monoclinic Zr2SiGe3 (space group C2, #5); r²SCAN; mean distance from the Zr site to its 10 nearest neighbours: 2.897 Å